With LAK on r2SCAN geometries, we obtain for an O atom (neighbours Ga at 1.83 Å (which has 5 O), Ga at 1.83 Å (3 O), Zn at 1.90 Å (4 O); 2.94 Å from the defect) at an O vacancy (charge +1; the missing O was bonded to 3 Ga; nearest metals Ga at 1.7 Å, Ga at 1.8 Å, Ga at 1.9 Å, Zn at 3.5 Å and Zn at 3.5 Å) in amorphous In-Ga-Zn oxide (In:Ga:Zn = 1:3:2) (remark: a learned potential made the glass; this form is never the stable one in HSE06) a net s spin on the atom (in its PAW sphere) of 0.006 electrons and a net p spin on the atom (in its PAW sphere) of 0.053 electrons.

Calculations on an O atom (neighbours Ga at 1.87 Å (which has 3 O), Zn at 2.00 Å (4 O), In at 2.22 Å (6 O); 2.89 Å from the defect) at an O vacancy (charge +1; the missing O was bonded to 1 In, 1 Ga and 1 Zn; nearest metals Ga at 1.8 Å, Zn at 2.1 Å, In at 2.4 Å, Zn at 3.3 Å and Zn at 3.8 Å) in amorphous mixed oxide of indium, gallium and zinc in the atomic proportions 5:1:6 with HSE06 on r2SCAN geometries (remark: a learned potential made the glass; it may ionize in a larger cell; this form is never the stable one in HSE06) yield a net s spin on the atom (in its PAW sphere) of 0.008 electrons and a net p spin on the atom (in its PAW sphere) of 0.051 electrons.

Calculations on an O atom (neighbours Ga at 1.86 Å (which has 4 O), Ga at 1.89 Å (3 O), Ga at 1.91 Å (5 O); 3.21 Å from the defect) at an O vacancy (charge +1; the missing O was bonded to 3 Ga; nearest metals Ga at 1.6 Å, Ga at 1.7 Å, Ga at 2.6 Å, Ga at 3.3 Å and Ga at 3.4 Å) in amorphous Ga-Zn oxide (Ga:Zn = 5:1) with r²SCAN (remark: a learned potential made the glass; the structure isn't a minimum in HSE06; this form is never the stable one in HSE06) yield a net s spin on the atom (in its PAW sphere) of 0.002 electrons and a net p spin on the atom (in its PAW sphere) of 0.044 electrons.

Calculations on a Ga atom (neighbours O at 1.78, 1.86 and 1.89 Å; nearest metal In at 2.89 Å; 1.71 Å from the defect) with the most spin in its sphere at an O vacancy (charge +1; the missing O was bonded to 1 In and 2 Ga; nearest metals Ga at 1.7 Å, In at 1.8 Å, Ga at 2.5 Å, Zn at 3.4 Å and In at 3.4 Å) in low-density a-InGaZnO₄ (ρ = 5.53 g/cm³) with r²SCAN (remark: a learned potential made the glass; this form is never the stable one in HSE06) yield a net s spin on the atom (in its PAW sphere) of 0.061 electrons, a net p spin on the atom (in its PAW sphere) of 0.085 electrons and a net d spin on the atom (in its PAW sphere) of 0.014 electrons.

Calculations on an In atom (neighbours O at 2.09, 2.12, 2.20, 2.28 and 2.40 Å; nearest metal Zn at 3.21 Å; 2.24 Å from the defect) at an O vacancy (charge +1; the missing O was bonded to 2 In and 1 Ga; nearest metals Ga at 1.8 Å, In at 2.2 Å, In at 2.2 Å, Ga at 3.3 Å and Ga at 3.5 Å) in amorphous mixed oxide of indium, gallium and zinc in the atomic proportions 1:1:2 with r²SCAN (remark: a learned potential made the glass; it may ionize in a larger cell; this form is never the stable one in HSE06) yield a net s spin on the atom (in its PAW sphere) of 0.029 electrons, a net p spin on the atom (in its PAW sphere) of 0.020 electrons and a net d spin on the atom (in its PAW sphere) of 0.008 electrons.

With HSE06 on r2SCAN geometries, we obtain for an In atom (neighbours O at 2.04, 2.05, 2.12 and 2.34 Å; nearest metal Ga at 3.15 Å; 2.19 Å from the defect) at an O vacancy (charge +1; the missing O was bonded to 2 In and 2 Ga; nearest metals Ga at 1.8 Å, Ga at 1.9 Å, In at 2.2 Å, In at 2.4 Å and Ga at 3.5 Å) in amorphous mixed oxide of indium, gallium and zinc in the atomic proportions 3:2:1 (remark: a learned potential made the glass; this form is never the stable one in HSE06) a net s spin on the atom (in its PAW sphere) of -0.001 electrons, a net p spin on the atom (in its PAW sphere) of 0.000 electrons and a net d spin on the atom (in its PAW sphere) of 0.002 electrons.

Calculations on an In atom (neighbours O at 2.05, 2.06, 2.11, 2.23 and 2.63 Å; nearest metal In at 3.30 Å; 7.67 Å from the defect) at an O vacancy holding one H (charge 0; as H on metal; the missing O was bonded to 3 In and 1 Zn; nearest metals In at 2.0 Å, In at 2.1 Å, Zn at 2.4 Å, Zn at 3.2 Å and Zn at 3.2 Å) in amorphous mixed oxide of indium, gallium and zinc in the atomic proportions 2:1:3 with HSE06 on r2SCAN geometries (remark: a learned potential made the glass; it may ionize in a larger cell; this form is never the stable one in HSE06) yield a net s spin on the atom (in its PAW sphere) of 0.002 electrons, a net p spin on the atom (in its PAW sphere) of 0.000 electrons and a net d spin on the atom (in its PAW sphere) of 0.000 electrons.

Calculations on an In atom (neighbours O at 2.05, 2.12, 2.19 and 2.24 Å; H at 1.89 and 1.94 Å; nearest metal Zn at 2.96 Å; 1.83 Å from the defect) at an O vacancy holding two H (charge +1; as two H on metals; the missing O was bonded to 1 In, 1 Ga and 2 Zn; nearest metals In at 1.8 Å, Zn at 2.2 Å, Zn at 2.2 Å, Ga at 2.3 Å and Zn at 3.5 Å) in amorphous In-Ga-Zn oxide (In:Ga:Zn = 2:1:1) with LAK on r2SCAN geometries (remark: a learned potential made the glass; the structure isn't a minimum in HSE06; this form is never the stable one in HSE06) yield a net s spin on the atom (in its PAW sphere) of -0.013 electrons, a net p spin on the atom (in its PAW sphere) of -0.009 electrons and a net d spin on the atom (in its PAW sphere) of 0.023 electrons.

Calculations on an O atom (neighbours Ga at 1.91 Å (which has 4 O), Ga at 1.94 Å (4 O), Ga at 1.96 Å (4 O); 2.22 Å from the defect) at an O vacancy (charge +1; the missing O was bonded to 3 Ga; nearest metals Ga at 1.6 Å, Ga at 1.8 Å, Ga at 1.9 Å, Ga at 3.3 Å and Zn at 3.5 Å) in amorphous gallium zinc oxide with an atomic Ga:Zn ratio of 2:1 with HSE06 on r2SCAN geometries (remark: a learned potential made the glass; it may ionize in a larger cell; this form is never the stable one in HSE06) yield a net s spin on the atom (in its PAW sphere) of 0.014 electrons and a net p spin on the atom (in its PAW sphere) of 0.045 electrons.

Calculations on a Ga atom (neighbours O at 1.94, 1.94, 1.98, 1.99, 2.02 and 2.11 Å; nearest metal Ga at 2.77 Å; 2.63 Å from the defect) at interstitial H (charge 0; as a hydroxyl; nearest metals Ga at 2.1 Å, Ga at 2.5 Å, Ga at 2.6 Å, Ga at 3.0 Å and Ga at 3.0 Å) in a-Ga₂O₃ with HSE06 on r2SCAN geometries (remark: a learned potential made the glass; it may ionize in a larger cell; this form is never the stable one in HSE06) yield a net s spin on the atom (in its PAW sphere) of 0.004 electrons, a net p spin on the atom (in its PAW sphere) of 0.002 electrons and a net d spin on the atom (in its PAW sphere) of 0.001 electrons.

With LAK on r2SCAN geometries, we obtain for an In atom (neighbours O at 2.02, 2.06, 2.07 and 2.21 Å; nearest metal Zn at 3.22 Å; 4.46 Å from the defect) at an O vacancy (charge +1; the missing O was bonded to 1 In and 3 Zn; nearest metals In at 2.2 Å, Zn at 2.2 Å, Zn at 2.3 Å, Zn at 2.5 Å and Zn at 3.7 Å) in amorphous mixed oxide of indium, gallium and zinc in the atomic proportions 2:1:2 (remark: a learned potential made the glass; it may ionize in a larger cell; this form is never the stable one in HSE06) a net s spin on the atom (in its PAW sphere) of 0.002 electrons, a net p spin on the atom (in its PAW sphere) of 0.001 electrons and a net d spin on the atom (in its PAW sphere) of 0.001 electrons.

Calculations on a Ga atom (neighbours O at 1.87, 1.88, 1.95 and 1.97 Å; nearest metal Ga at 2.87 Å; 1.78 Å from the defect) at an O vacancy (charge +1; the missing O was bonded to 3 Ga; nearest metals Ga at 1.8 Å, Ga at 1.8 Å, Ga at 2.0 Å, Ga at 3.3 Å and Ga at 3.5 Å) in amorphous indium gallium oxide with an atomic In:Ga ratio of 1:5 with LAK on r2SCAN geometries (remark: a learned potential made the glass; this form is never the stable one in HSE06) yield a net s spin on the atom (in its PAW sphere) of 0.007 electrons, a net p spin on the atom (in its PAW sphere) of 0.012 electrons and a net d spin on the atom (in its PAW sphere) of 0.007 electrons.

Calculations on a Ga atom (neighbours O at 1.81, 1.82 and 1.82 Å; nearest metal Ga at 2.78 Å; 1.75 Å from the defect) at an O vacancy (charge +1; the missing O was bonded to 2 Ga and 1 Zn; nearest metals Ga at 1.7 Å, Ga at 1.8 Å, Zn at 2.6 Å, Zn at 3.2 Å and Ga at 3.3 Å) in amorphous mixed oxide of indium, gallium and zinc in the atomic proportions 1:3:6 with r²SCAN (remark: a learned potential made the glass; this form is never the stable one in HSE06) yield a net s spin on the atom (in its PAW sphere) of 0.037 electrons, a net p spin on the atom (in its PAW sphere) of 0.080 electrons and a net d spin on the atom (in its PAW sphere) of 0.013 electrons.

Calculations on an In atom (neighbours O at 2.12, 2.13, 2.20 and 2.21 Å; nearest metal Zn at 3.02 Å; 1.86 Å from the defect) with the most spin in its sphere at an O vacancy (charge +1; the missing O was bonded to 2 In and 1 Zn; nearest metals In at 1.9 Å, In at 2.0 Å, Zn at 2.1 Å, Zn at 3.4 Å and Zn at 3.4 Å) in amorphous In-Zn oxide (In:Zn = 1:1) with LAK on r2SCAN geometries (remark: a learned potential made the glass; it may ionize in a larger cell; this form is never the stable one in HSE06) yield a net s spin on the atom (in its PAW sphere) of 0.107 electrons, a net p spin on the atom (in its PAW sphere) of 0.077 electrons and a net d spin on the atom (in its PAW sphere) of 0.000 electrons.

Calculations on a Zn atom (neighbours O at 1.88, 1.90 and 1.98 Å; H at 1.75 Å; nearest metal Ga at 2.98 Å; 1.75 Å from the defect) at an O vacancy holding one H (charge 0; as H on metal; the missing O was bonded to 2 In and 1 Zn; nearest metals In at 1.8 Å, Zn at 2.0 Å, In at 2.2 Å, In at 3.5 Å and Ga at 3.5 Å) in amorphous mixed oxide of indium, gallium and zinc in the atomic proportions 4:2:3 with LAK on r2SCAN geometries (remark: a learned potential made the glass; it may ionize in a larger cell; this form is never the stable one in HSE06) yield a net s spin on the atom (in its PAW sphere) of 0.006 electrons, a net p spin on the atom (in its PAW sphere) of 0.024 electrons and a net d spin on the atom (in its PAW sphere) of 0.019 electrons.

With LAK on r2SCAN geometries, we obtain for a Ga atom (neighbours O at 1.81, 1.84 and 1.89 Å; nearest metal In at 2.95 Å; 1.78 Å from the defect) with the most spin in its sphere at an O vacancy (charge +1; the missing O was bonded to 3 In and 1 Ga; nearest metals Ga at 1.8 Å, In at 2.3 Å, In at 2.4 Å, In at 3.2 Å and In at 3.7 Å) in amorphous indium gallium oxide with an atomic In:Ga ratio of 3:1 (remark: a learned potential made the glass; it may ionize in a larger cell; this form is never the stable one in HSE06) a net s spin on the atom (in its PAW sphere) of 0.080 electrons, a net p spin on the atom (in its PAW sphere) of 0.081 electrons and a net d spin on the atom (in its PAW sphere) of 0.008 electrons.

With LAK on r2SCAN geometries, we obtain for a Zn atom (neighbours O at 1.95, 1.97, 2.06 and 2.10 Å; nearest metal In at 2.94 Å; 4.24 Å from the defect) at interstitial H (charge 0; as H on metal; nearest metals Zn at 1.8 Å, In at 2.3 Å, In at 2.8 Å, Zn at 3.0 Å and Ga at 3.1 Å) in amorphous mixed oxide of indium, gallium and zinc in the atomic proportions 3:1:2 (remark: a learned potential made the glass; the structure isn't a minimum in HSE06; this form is never the stable one in HSE06) a net s spin on the atom (in its PAW sphere) of 0.002 electrons, a net p spin on the atom (in its PAW sphere) of 0.002 electrons and a net d spin on the atom (in its PAW sphere) of 0.003 electrons.

With r²SCAN, we obtain for a Zn atom (neighbours O at 1.85, 1.87 and 2.24 Å; nearest metal Zn at 2.67 Å; 2.44 Å from the defect) at an O vacancy (charge +1; the missing O was bonded to 2 In and 2 Zn; nearest metals In at 2.0 Å, Zn at 2.4 Å, In at 2.5 Å, Zn at 2.7 Å and Zn at 2.8 Å) in amorphous indium zinc oxide with an atomic In:Zn ratio of 1:3 (remark: a learned potential made the glass; it may ionize in a larger cell; this form is never the stable one in HSE06) a net s spin on the atom (in its PAW sphere) of 0.011 electrons, a net p spin on the atom (in its PAW sphere) of 0.019 electrons and a net d spin on the atom (in its PAW sphere) of 0.018 electrons.

Calculations on a Zn atom (neighbours O at 1.96, 2.03 and 2.06 Å; nearest metal Zn at 2.55 Å; 4.14 Å from the defect) at an O vacancy holding one H (charge 0; as H on metal; the missing O was bonded to 1 Ga and 2 Zn; nearest metals Ga at 1.6 Å, Zn at 2.1 Å, Zn at 2.9 Å, Zn at 3.1 Å and Zn at 3.5 Å) in amorphous Ga-Zn oxide (Ga:Zn = 1:5) with HSE06 on r2SCAN geometries (remark: a learned potential made the glass; this form is never the stable one in HSE06) yield a net s spin on the atom (in its PAW sphere) of 0.063 electrons, a net p spin on the atom (in its PAW sphere) of 0.056 electrons and a net d spin on the atom (in its PAW sphere) of 0.012 electrons.

Calculations on a Ga atom (neighbours O at 1.83, 1.85, 1.86 and 1.86 Å; nearest metal Zn at 2.77 Å; 2.6 Å from the defect) at interstitial H (charge 0; as H on metal; nearest metals Zn at 1.7 Å, Ga at 2.1 Å, Ga at 2.6 Å, Ga at 2.7 Å and Ga at 3.1 Å) in amorphous mixed oxide of indium, gallium and zinc in the atomic proportions 1:4:1 with r²SCAN (remark: a learned potential made the glass; this form is never the stable one in HSE06) yield a net s spin on the atom (in its PAW sphere) of -0.001 electrons, a net p spin on the atom (in its PAW sphere) of -0.002 electrons and a net d spin on the atom (in its PAW sphere) of 0.000 electrons.

Calculations on an H atom (neighbours Zn at 1.77 Å (which has 3 O), Zn at 1.87 Å (4 O); nearest O at 2.51 and 2.60 Å) with the most spin in its sphere at interstitial H (charge 0; as H on metal; nearest metals Zn at 1.8 Å, Zn at 1.9 Å, Zn at 3.0 Å, Ga at 3.2 Å and Zn at 3.3 Å) in amorphous gallium zinc oxide with an atomic Ga:Zn ratio of 1:1 with LAK on r2SCAN geometries (remark: a learned potential made the glass; the structure isn't a minimum in HSE06; this form is never the stable one in HSE06) yield a net s spin on the atom (in its PAW sphere) of 0.187 electrons.

With HSE06 on r2SCAN geometries, we obtain for an O atom (neighbours Zn at 1.95 Å (which has 4 O), Zn at 1.97 Å (5 O), Zn at 1.98 Å (4 O); H at 2.20 Å; 2.2 Å from the defect) with the most spin in its sphere at interstitial H (charge 0; as H on metal; nearest metals Zn at 1.6 Å, Zn at 1.7 Å, Ga at 2.6 Å, Zn at 2.7 Å and Zn at 2.9 Å) in amorphous gallium zinc oxide with an atomic Ga:Zn ratio of 1:2 (remark: a learned potential made the glass; the structure isn't a minimum in HSE06; this form is never the stable one in HSE06) a net s spin on the atom (in its PAW sphere) of 0.009 electrons and a net p spin on the atom (in its PAW sphere) of 0.272 electrons.

With r²SCAN, we obtain for a Ga atom (neighbours O at 1.86, 1.89, 2.00, 2.03, 2.08 and 2.24 Å; nearest metal Ga at 2.77 Å; 4.28 Å from the defect) at interstitial H (charge 0; as H on metal; nearest metals Ga at 2.0 Å, Ga at 2.7 Å, Ga at 2.8 Å, Ga at 3.0 Å and Ga at 3.1 Å) in amorphous indium gallium oxide with an atomic In:Ga ratio of 1:2 (remark: a learned potential made the glass; this form is never the stable one in HSE06) a net s spin on the atom (in its PAW sphere) of 0.001 electrons, a net p spin on the atom (in its PAW sphere) of 0.001 electrons and a net d spin on the atom (in its PAW sphere) of 0.000 electrons.

With r²SCAN, we obtain for an In atom (neighbours O at 2.10, 2.10, 2.11, 2.14 and 2.16 Å; nearest metal Zn at 2.94 Å; 4.99 Å from the defect) at an O vacancy (charge +1; the missing O was bonded to 2 In and 2 Zn; nearest metals In at 2.0 Å, Zn at 2.1 Å, In at 2.5 Å, Zn at 2.6 Å and Zn at 3.4 Å) in amorphous In-Zn oxide (In:Zn = 1:5) (remark: a learned potential made the glass; it may ionize in a larger cell; this form is never the stable one in HSE06) a net s spin on the atom (in its PAW sphere) of 0.005 electrons, a net p spin on the atom (in its PAW sphere) of 0.003 electrons and a net d spin on the atom (in its PAW sphere) of 0.001 electrons.

Calculations on an In atom (neighbours O at 2.06, 2.07, 2.10, 2.10 and 2.33 Å; H at 2.29 Å; nearest metal Zn at 3.19 Å; 2.17 Å from the defect) at an O vacancy holding two H (charge +1; as two H on metals; the missing O was bonded to 3 In and 1 Zn; nearest metals In at 2.2 Å, In at 2.2 Å, In at 2.5 Å, Zn at 2.6 Å and In at 3.3 Å) in amorphous In-Zn oxide (In:Zn = 2:1) with HSE06 on r2SCAN geometries (remark: a learned potential made the glass; the structure isn't a minimum in HSE06; this form is never the stable one in HSE06) yield a net s spin on the atom (in its PAW sphere) of -0.004 electrons, a net p spin on the atom (in its PAW sphere) of -0.002 electrons and a net d spin on the atom (in its PAW sphere) of 0.008 electrons.

Calculations on a Zn atom (neighbours O at 1.93, 1.98 and 2.02 Å; nearest metal Zn at 2.93 Å; 1.89 Å from the defect) with the most spin in its sphere at an O vacancy (charge +1; the missing O was bonded to 4 Zn; nearest metals Zn at 1.9 Å, Zn at 1.9 Å, Zn at 2.7 Å, Zn at 2.7 Å and Zn at 3.4 Å) in amorphous mixed oxide of indium, gallium and zinc in the atomic proportions 1:1:4 with LAK on r2SCAN geometries (remark: a learned potential made the glass; it may ionize in a larger cell; this form is never the stable one in HSE06) yield a net s spin on the atom (in its PAW sphere) of 0.090 electrons, a net p spin on the atom (in its PAW sphere) of 0.069 electrons and a net d spin on the atom (in its PAW sphere) of -0.008 electrons.

Calculations on an O atom (neighbours Ga at 1.87 Å (which has 4 O), In at 2.14 Å (5 O), In at 2.14 Å (4 O); 2.34 Å from the defect) at an O vacancy (charge +1; the missing O was bonded to 2 In and 1 Ga; nearest metals Ga at 1.7 Å, In at 1.9 Å, In at 2.7 Å, Ga at 3.1 Å and Ga at 3.3 Å) in amorphous In-Ga oxide (In:Ga = 1:1) with LAK on r2SCAN geometries (remark: a learned potential made the glass; this form is never the stable one in HSE06) yield a net s spin on the atom (in its PAW sphere) of 0.005 electrons and a net p spin on the atom (in its PAW sphere) of 0.071 electrons.

Calculations on a Ga atom (neighbours O at 1.83, 1.86 and 1.87 Å; nearest metal Zn at 2.91 Å; 1.9 Å from the defect) with the most spin in its sphere at an O vacancy (charge +1; the missing O was bonded to 2 Ga and 1 Zn; nearest metals Zn at 1.8 Å, Ga at 1.9 Å, Ga at 2.3 Å, Ga at 2.9 Å and Ga at 3.6 Å) in amorphous mixed oxide of indium, gallium and zinc in the atomic proportions 1:2:1 with r²SCAN (remark: a learned potential made the glass; this form is never the stable one in HSE06) yield a net s spin on the atom (in its PAW sphere) of 0.101 electrons, a net p spin on the atom (in its PAW sphere) of 0.109 electrons and a net d spin on the atom (in its PAW sphere) of 0.008 electrons.

With LAK on r2SCAN geometries, we obtain for a Ga atom (neighbours O at 1.81, 1.82 and 1.83 Å; nearest metal Ga at 2.75 Å; 1.76 Å from the defect) at an O vacancy (charge +1; the missing O was bonded to 2 Ga and 1 Zn; nearest metals Ga at 1.8 Å, Ga at 1.8 Å, Zn at 2.7 Å, Ga at 3.5 Å and Zn at 3.5 Å) in amorphous mixed oxide of indium, gallium and zinc in the atomic proportions 2:3:1 (remark: a learned potential made the glass; this form is never the stable one in HSE06) a net s spin on the atom (in its PAW sphere) of 0.034 electrons, a net p spin on the atom (in its PAW sphere) of 0.072 electrons and a net d spin on the atom (in its PAW sphere) of 0.014 electrons.

With LAK on r2SCAN geometries, we obtain for a Zn atom (neighbours O at 1.85, 1.97 and 1.99 Å; nearest metal Zn at 2.85 Å; 2.02 Å from the defect) at an O vacancy (charge +1; the missing O was bonded to 2 In and 2 Zn; nearest metals In at 1.8 Å, Zn at 2.0 Å, In at 2.6 Å, Zn at 3.0 Å and Zn at 3.0 Å) in amorphous In-Zn oxide (In:Zn = 1:2) (remark: a learned potential made the glass; this form is never the stable one in HSE06) a net s spin on the atom (in its PAW sphere) of 0.020 electrons, a net p spin on the atom (in its PAW sphere) of 0.032 electrons and a net d spin on the atom (in its PAW sphere) of 0.012 electrons.

Calculations on an In atom (neighbours O at 2.04, 2.06 and 2.12 Å; H at 2.29 Å; nearest metal In at 3.23 Å; 2.07 Å from the defect) with the most spin in its sphere at an O vacancy holding one H (charge 0; as H on metal; the missing O was bonded to 4 In; nearest metals In at 2.1 Å, In at 2.1 Å, In at 2.6 Å, In at 2.6 Å and In at 2.9 Å) in amorphous mixed oxide of indium, gallium and zinc in the atomic proportions 3:1:1 with r²SCAN (remark: a learned potential made the glass; it may ionize in a larger cell; this form is never the stable one in HSE06) yield a net s spin on the atom (in its PAW sphere) of 0.132 electrons, a net p spin on the atom (in its PAW sphere) of 0.090 electrons and a net d spin on the atom (in its PAW sphere) of 0.003 electrons.

Calculations on an In atom (neighbours O at 2.11, 2.12, 2.14, 2.26, 2.32 and 2.38 Å; H at 2.20 Å; nearest metal In at 3.24 Å; 2.2 Å from the defect) at interstitial H (charge 0; as H on metal; nearest metals In at 2.2 Å, In at 2.6 Å, Ga at 2.6 Å, In at 2.7 Å and In at 3.0 Å) in amorphous In-Ga-Zn oxide (In:Ga:Zn = 4:1:1) with HSE06 on r2SCAN geometries (remark: a learned potential made the glass; the structure isn't a minimum in HSE06; this form is never the stable one in HSE06) yield a net s spin on the atom (in its PAW sphere) of -0.014 electrons, a net p spin on the atom (in its PAW sphere) of -0.003 electrons and a net d spin on the atom (in its PAW sphere) of 0.011 electrons.